Simulation summary

the aqueous cleavage of the In-O bond of In(OH)2(H2O)-OZn(OH)(H2O)2 (a cluster model of an oxide of In, Ga, Zn or Sn, such as IGZO or ITO) by water, 3 further explicit waters, in pure water, hydrolysis by LC-ωPBE-D3(BJ)/SMD//B3LYP-D4 (remark: this method missed its lab check; the change with temperature is unreliable; the metal has fewer neighbors than in many solids, so may react far more easily than its film; the metal may hold too few waters; ωB97M-V's barriers on metals are below measured ones; forms with a further bridge, which can be much lower, were left out) => common logarithm of the transition-state theory (TST) rate per bond per second in pure water at 80 °C 7.3, common logarithm of the transition-state theory (TST) rate per bond per second in pure water at 160 °C 6.7
layered hexagonal (held flat) ZnO with Ti on 4.17% of the cation sites and compensating vacancies on 4.17% of the cation sites, stress-free, one quasi-random Zn44Ti2O48 cell by DFT (LDA) (remark: not checked against measurements) => total energy difference with respect to the wurtzite phase 81.6 meV per formula unit
amorphous-phase Ga<sub>2</sub>O<sub>3</sub>, O atom (bonded to 3 Ga at 1.82 to 2.00 Å) (the highest in coupling of 3 such), no defects, quench #8 by DFT (r2SCAN) (remark: such values missed their lab check; a learned potential made the glass) => ¹⁷O QCC (C_Q) 5.35 MHz, η<sub>Q</sub> 0.66
Mg adatom at a close-packed Ir(100) step by DFT (PBEsol) => E(step foot) − E(terrace) -0.327 eV
MoF6 adsorbed on hydroxylated monoclinic HfO2(001), with 7.6 bridging OH per nm², coverage 0.95 per nm², intact by r2SCAN+rVV10 (remark: not checked against measurements; at best metastable, as a reacted form is lower in r2SCAN+rVV10) => E<sub>slab</sub>+ads − E<sub>slab</sub> − E<sub>ads</sub>,free -1.66 eV
amorphous mixed oxide of indium, gallium and zinc in the atomic proportions 4:1:1, O atom (of a hydroxyl; neighbours In at 2.14 Å (which has 6 O), In at 2.21 Å (5 O); H at 0.985 Å; 0.99 Å from the defect) at interstitial H (charge -1; as a hydroxyl; nearest metals In at 2.6 Å, In at 2.7 Å, In at 2.7 Å, In at 3.0 Å and In at 3.1 Å) by DFT (r2SCAN) (remark: such values missed their lab check; a learned potential made the glass; it may ionize in a larger cell; metals trap two of the electrons, and in HSE06 such forms are almost never as stable as charge +1) => ¹⁷O QCC (C_Q) -4.80 MHz, η<sub>Q</sub> 0.72
α-cristobalite SiO2(101) with 4.9 single silanols per nm², reaction O-Al(iBu)2* → O-AlH(iBu)* + Me2C=CH2 (β-hydride elimination; following O-H* + Al(iBu)3 → O-Al(iBu)2* + isobutane; the grafted Al is bonded to one O and one OH of the surface), 1.63 nm² cell by r2SCAN+rVV10 (remark: not checked against measurements; a higher saddle may lie on the way) => barrier height ΔE‡ 1.71 eV, reverse activation barrier E<sub>a</sub>,r with respect to the adsorbed products 0.51 eV
bare Cu(111), reaction C5H5* → C5H4* + H* (ligand's decomposition on a metal; following CpH → C5H5* + H), 0.88 nm² cell by r2SCAN+rVV10 => forward reaction barrier, E<sub>a</sub>,fwd 1.88 eV, reverse barrier 0.80 eV
amorphous mixed oxide of indium, gallium and zinc in the atomic proportions 4:2:3, O atom (neighbours Ga at 1.92 Å (which has 4 O), Zn at 1.94 Å (4 O), Ga at 1.98 Å (5 O), In at 2.63 Å (5 O); 3.35 Å from the defect) at an O vacancy (charge 0; the missing O was bonded to 2 In and 1 Ga; nearest metals Ga at 1.4 Å, In at 1.8 Å, In at 2.3 Å, Zn at 2.7 Å and Zn at 3.4 Å) by LAK with a full core hole on r2SCAN geometries (remark: such values missed their lab check; a learned potential made the glass) => shift in the O K-edge absorption threshold with respect to the same atom without the defect -0.11 eV, ΔE<sub>centroid</sub> (O K-edge XAS, relative to the same atom without the defect) 0.20 eV
indium arsenide (F-43m), tensile axis ∥ [210], all other σ<sub>ij</sub> = 0 by HSE06 on r2SCAN geometries (remark: on a coarse k-mesh that may miss the band edges) => energy gap E<sub>g</sub> at the strain of maximum r2SCAN stress 0.00 eV
P loss from adsorbed MoP(PF<sub>3</sub>)<sub>4</sub> to give Mo(PF<sub>3</sub>)<sub>4</sub>* and P* on β-Mo<sub>2</sub>N(001) with Mo/N termination by harmonic transition-state theory on r2SCAN+rVV10//rev-vdW-DF2 (remark: the same calculation in rev-vdW-DF2 missed its lab check on barriers; a pose with a barely broken bond is lower; only an estimate, as no saddle converged) => log₁₀ of the forward rate constant k<sub>f</sub> (s⁻¹) at 200 °C 12.4, log₁₀ of the forward rate constant k<sub>f</sub> (s⁻¹) at 300 °C 12.4, log₁₀ of the forward rate constant k<sub>f</sub> (s⁻¹) at 400 °C 12.4
amorphous mixed oxide of indium, gallium and zinc in the atomic proportions 5:1:3, In atom (bonded to 6 O; 3.63 Å from the defect) at an O vacancy with one H 3.0 Å away (charge -1; as H on metal; the missing O was bonded to 1 Ga and 2 Zn; the metals nearest to the vacant site are Ga at 1.6 Å, Zn at 1.7 Å, Zn at 2.0 Å, Zn at 3.0 Å and Zn at 3.2 Å) by HSE06 on r2SCAN geometries (remark: such values missed their lab check, which had only other elements; a learned potential made the glass; it may ionize in a larger cell; metals trap two of the electrons, and in HSE06 such forms are almost never as stable as charge +1; the sign means little, as η is near 1) => ¹¹⁵In nuclear quadrupole coupling constant (C_Q) 252 MHz
amorphous mixed oxide of indium, gallium and zinc in the atomic proportions 1:1:2, O atom (of a hydroxyl; neighbours Zn at 1.98 Å (which has 4 O), In at 2.24 Å (6 O), In at 2.39 Å (6 O); H at 0.968 Å; 0.97 Å from the defect) at interstitial H (charge -1; as a hydroxyl; nearest metals Zn at 2.4 Å, In at 2.6 Å, In at 2.7 Å, Ga at 2.9 Å and Zn at 2.9 Å) by LAK on r2SCAN geometries (remark: such values missed their lab check; a learned potential made the glass; it may ionize in a larger cell; metals trap two of the electrons, and in HSE06 such forms are almost never as stable as charge +1; includes a lasting rearrangement of the glass) => ¹⁷O QCC (C_Q) -6.98 MHz, η<sub>Q</sub> 0.07
vacant O site near the boundary between HfO<sub>2</sub>/SiO<sub>2</sub> and a Si<sub>0.75</sub>Ge<sub>0.25</sub>(001) layer constrained to the in-plane Si lattice constant, 0.3 Å into the Si0.75Ge0.25 from interface 1, the upper (001) face of Si0.75Ge0.25 against SiO2, total charge 0, reaction: Si-Si + H2 → Si-H + H-Si by HISS (remark: one path at one site in one model; not checked against measurements) => relative energy of the initial state (zero: separated neutral site and H<sub>2</sub> gas molecule) -0.24 eV, transition-state energy relative to the isolated neutral site and gas-phase H<sub>2</sub> 2.31 eV, final-state energy relative to the isolated neutral site and gas-phase H<sub>2</sub> 0.45 eV
Ta2AlC (P63/mmc), Ni on Al's site by PBEsol on r2SCAN geometries (remark: not checked against measurements) => solution energy of Ni relative to bulk Ni and bulk Al 0.89 eV
an O vacancy in amorphous In-Ga oxide (In:Ga = 1:1), 180-atom sample no. 2 by HISS + transition-state theory with r2SCAN prefactors (remark: a learned potential made the glass; not checked against measurements; corrected for the glass's own relaxation) => log10(D [cm²/s]) (q = +2, T = 100 °C) -21.6, log10(D [cm²/s]) (q = +2, T = 200 °C) -16.9, log10(D [cm²/s]) (q = +2, T = 300 °C) -13.9, log10(D [cm²/s]) (q = +2, T = 400 °C) -11.8